Simulation summary

compound & symmetry & method & result \\
\hline
ScZrInAl & P4mm & DFT-r2SCAN & In 5p PDOS per atom integrated over occupied states 2.3; mean energy of the filled indium 5p states measured from the Fermi level -2.74 eV; Al 3p PDOS per atom integrated over occupied states 2.3; mean energy of the filled aluminum 3p states measured from the Fermi level -2.52 eV \\
GdWO$_{4}$Cl & C2/m & DFT-r2SCAN & electron effective mass m$_{e}$* at 10° from a 1.3 m_e; electron effective mass along the b axis 1.6 m_e; electron effective mass m$_{e}$* at 10° from the (001) normal 2.1 m_e \\
C$_{11}$H$_{14}$ClN$_{3}$O$_{3}$S & P$\bar{1}$ & r²SCAN+rVV10 & splitting of the top two valence bands 0.44 eV \\
NaSr2YSe4 & P2/m & r²SCAN+rVV10 & heat of formation -2.1 eV atom⁻¹ \\
AgCrS$_{2}$ & P6$_{3}$/mmc & DFT-r2SCAN & second-order elastic constant C$_{11}$ 111 GPa; second-order elastic constant C$_{12}$ 34.3 GPa; second-order elastic constant C$_{13}$ 51.5 GPa; second-order elastic constant C$_{33}$ 258 GPa; second-order elastic constant C$_{44}$ 5.1 GPa \\
PtZn$_{2}$Al$_{6}$ & Immm & DFT-r2SCAN & reflectance at 450 nm 64 %; reflectance at 550 nm 48 %; reflectance at 633 nm 38 %; reflectance at 650 nm 36 % \\
CuAu$_{6}$Ge & I4/mmm & DFT-r2SCAN & Cu 3d projected DOS at the Fermi level (states/eV per Cu atom) 0.092; Au 5d projected DOS at the Fermi level (states/eV per Au atom) 0.090; Ge 4s projected DOS at the Fermi level (states/eV per Ge atom) 0.11; Ge 4p projected DOS at the Fermi level (states/eV per Ge atom) 0.47 \\
SnTa$_{3}$Se$_{6}$ & P6$_{3}$/mcm & DFT-r2SCAN & atomic volume 24 Å³/atom \\
Mg$_{2}$Zn$_{5}$Ga$_{3}$ & Ibam & DFT-r2SCAN & principal EFG component V$_{zz}$ at the Mg site 0.65 ×10²¹ V/m²; EFG asymmetry (Mg) 0.11; modulus of the magnesium nuclear quadrupole coupling e²Qq/h 3.11 MHz; position of the highest-frequency peak in the magnesium NQR spectrum 0.930 MHz \\
W$_{2}$Ni$_{5}$Pt$_{5}$ & C2/m & DFT-r2SCAN & interband contribution to ε$_{2}$ at 3 eV 21; interband contribution to ε$_{2}$ at 5 eV 7.5 \\
LaNi$_{3}$Ga & Imma & DFT-r2SCAN & Ga 4s PDOS per atom integrated over occupied states 1.3; mean energy of the filled gallium 4s states measured from the Fermi level -7.20 eV; Ga 4p PDOS per atom integrated over occupied states 2.5; mean energy of the filled gallium 4p states measured from the Fermi level -3.04 eV \\
Pd2Se & C2/c & DFT-r2SCAN & N(E$_{F}$) 0.53 per eV per atom \\
Y2Rh5SnSi2 & P4/mbm & DFT-r2SCAN & distance between the nearest rhodium and silicon atoms 2.41 Å; distance between the nearest yttrium and silicon atoms 2.80 Å; distance between the nearest rhodium and tin atoms 2.84 Å \\
ungemachite (K$_{3}$Na$_{8}$Fe(NO$_{3}$)$_{2}$(SO$_{4}$)$_{6}$·6H$_{2}$O) & - & r²SCAN+U+rVV10 shifted to the HSE06 gap & direct absorption edge (α = 1 μm⁻¹) 4.08 eV; calculated E$_{onset}$ − E$_{g}$ 0.31 eV; direct absorption edge (α = 10 μm⁻¹) 4.20 eV; absorption coefficient at 589 nm from direct transitions 0.00 per μm; ideal PCE at 0.5 μm absorber thickness (direct transitions only) 0.0 % \\
K$_{2}$ZrSe$_{3}$ & Cmcm & r²SCAN+rVV10 & modulus of the zirconium nuclear quadrupole coupling e²Qq/h 13.0 MHz; position of the highest-frequency peak in the zirconium NQR spectrum 3.51 MHz \\
Zr2BiSb & P63/mmc & r²SCAN+rVV10 & bare Drude plasma energy 2.34 eV; lowest bare plasma energy over all polarisations 1.92 eV; lowest plasmon energy 16.69 eV; percentage of solar radiation absorbed by an opaque slab 48 %; visible light transmission (VLT) through a 10 nm film 30 %; bandwidth of hyperbolic dispersion 0.00 eV \\
TbIrGe$_{2}$ & Immm & DFT-r2SCAN & second-order elastic constant C$_{44}$ 72.0 GPa; second-order elastic constant C$_{55}$ 40.5 GPa; second-order elastic constant C$_{66}$ 63.7 GPa \\
K3TlU2Se6 & C2/m & r²SCAN+rVV10 & site-resolved magnetic moment (U) 1.97 Bohr magnetons \\
Ni$_{2}$CuIn & I4/mmm & DFT-r2SCAN & unscreened plasma frequency 6.09 eV; root mean square (RMS) electron velocity on the Fermi surface 7.48 ×10⁵ m/s; ρ$_{0}$ × λ 10.1 ×10⁻¹⁶ Ω m²; minimum unscreened plasma frequency 5.19 eV; max. plasma freq. 7.56 eV; product of bulk resistivity and mean free path (ρ$_{0λ}$) along the optimal axis 6.62 ×10⁻¹⁶ Ω m² \\
Sc$_{3}$Pd$_{4}$Ge$_{4}$ & Immm & DFT-r2SCAN & heat of formation -0.9 eV atom⁻¹ \\
YMn3(BO3)4 & R3, No. 146 & DFT-HSE06 & magnitude of the largest Mn magnetic moment within atomic spheres 3.36 Bohr magnetons \\
Mg14ZrGa & Amm2 & DFT-r2SCAN & heat of formation 0.0 eV atom⁻¹ \\
V$_{3}$SBr$_{6}$Cl & Cm & r²SCAN+U+rVV10 & Cl 3p PDOS per atom integrated over occupied states 5.5; DOS-weighted average of E − E$_{VBM}$ over occupied Cl 3p states -3.83 eV \\
TiV2C2 & R-3m & DFT-r2SCAN & bare Drude plasma energy 3.26 eV; lowest bare plasma energy over all polarisations 3.04 eV; lowest plasmon energy 12.41 eV; percentage of solar radiation absorbed by an opaque slab 43 %; visible light transmission (VLT) through a 10 nm film 21 %; bandwidth of hyperbolic dispersion 0.00 eV \\
Ba$_{3}$Tm$_{2}$O$_{5}$F$_{2}$ & I4/mmm & DFT-r2SCAN & in-plane electron effective mass m*$_{ab}$ 0.53 m_e; m$_{e}$*[001] 0.64 m_e \\
LaCu$_{2}$ & P6/mmm & DFT-r2SCAN & N(E$_{F}$) 0.58 per eV per atom \\
In2UCl6 & P21/c & r²SCAN+U & average Bader volume of In 32.1 Å^3; average Bader volume of U 18.9 Å^3; average Bader volume of Cl 34.0 Å^3 \\
ScZr2Co2 & P4/mbm & DFT-r2SCAN & atomic volume 18 Å³/atom \\
Mg$_{2}$CrN$_{3}$ & Cmc2$_{1}$ & DFT-r2SCAN & Cr 3d PDOS per atom integrated over occupied states 4.2; DOS-weighted average of E − E$_{VBM}$ over occupied Cr 3d states -3.95 eV; N 2p PDOS per atom integrated over occupied states 4.5; DOS-weighted average of E − E$_{VBM}$ over occupied N 2p states -3.53 eV \\
HfAu$_{9}$ & C2/m & DFT-r2SCAN & total DOS at the Fermi energy calculated with SOC 0.35 per eV per atom \\
Nb$_{2}$BAs & P6$_{3}$/mmc & DFT-r2SCAN & bare Drude plasma energy 3.14 eV; lowest bare plasma energy over all polarisations 2.66 eV; lowest plasmon energy 20.99 eV; percentage of solar radiation absorbed by an opaque slab 47 %; visible light transmission (VLT) through a 10 nm film 30 %; bandwidth of hyperbolic dispersion 0.00 eV \\
Sr2Pt4AlGe3 & P-4m2 & DFT-r2SCAN & bandwidth of hyperbolic dispersion 0.00 eV; average interband contribution to Im(ε) in the 800–2500 nm range 38 \\